When a surface Ru atom (bonded to 6 Al and 4 Ru, and to C of the adsorbate; 0.1 Å above the adsorbate-free surface's top heavy atom) beside intact adsorbed NiCp2 on clean RuAl(110) (coverage = 1.00/nm2) is calculated with r2SCAN ΔSCF on r2SCAN+rVV10 geometries (remark: its lab check passed, but had no case like this; partly dissociated, with a bond stretched by over 18%; its calibration, in a metal, may not carry over), the Ru 3d5/2 binding energy (referenced to the Fermi level, calibrated to one measured line) is 278.76 eV.
When a Ru atom (in a molecule with no bond to the surface; bonded to 10 C) of intact adsorbed Ru(EtCp)2 on NH2/NH-terminated a-Si3N4 (4.3 NH2 nm⁻², 4.3 NH nm⁻²) (coverage = 0.86/nm2) is calculated with PBEsol ΔSCF on r2SCAN+rVV10 geometries (remark: its lab check passed, but had no case like this; one small patch, and a learned potential made the glass; the surface is metastable, as it has a lower form; its calibration, in a metal, may not carry over; less sure for a transition metal in a compound), the BE(Ru 3d5/2) relative to E_vac of the surface prior to adsorption (single-line experimental calibration) is 284.51 eV.
When a Ru atom (in O3Ru; bonded to 3 O, and to Ge of the surface) of reacted RuO4 (split into O2Ru (on Ge and Si), O (on Ge and Si) and O (on Si)) on (2×1)-reconstructed Si0.5Ge0.5(100) with each dimer atom capped by a single Cl (coverage = 0.82/nm2) is calculated with r2SCAN ΔSCF on r2SCAN+rVV10 geometries (remark: its lab check passed, but had no case like this; one random arrangement of the alloy; its calibration, in a metal, may not carry over; other products may be lower; less sure, as electrons probably drifted into a level that the hole pulls down; less sure for a transition metal in a compound), the BE(Ru 3d5/2) relative to E_vac of the surface prior to adsorption (single-line experimental calibration) is 287.33 eV.
We ran RPBE ΔSCF on r2SCAN+rVV10 geometries on a surface Ru atom (bonded to 9 Ru, and to N of the adsorbate; 0.1 Å above the adsorbate-free surface's top heavy atom) beside intact adsorbed HNEt2 on bare Ru(0001) (coverage 0.99 per nm²) (remark: its lab check passed, but had no case like this) and found that its Ru 3d5/2 binding energy (referenced to the Fermi level, calibrated to one measured line) is 279.82 eV and its Ru 3d5/2 binding energy shift relative to the substrate peak is -0.18 eV.
We ran HSE06 ΔSCF on r2SCAN+rVV10 geometries on a Ru atom (bonded to 4 O, and to As of the surface) of intact adsorbed RuO4 on clean GaAs(110) (coverage = 0.74/nm2) (remark: its lab check passed, but had no case like this; partly dissociated, with a bond stretched by over 18%; its calibration, in a metal, may not carry over; a bond of the surface opens; less sure, as electrons probably drifted into a level that the hole pulls down; functionals disagree widely; less sure for a transition metal in a compound) and found that its BE(Ru 3d5/2) relative to E_vac of the surface prior to adsorption (single-line experimental calibration) is 288.80 eV.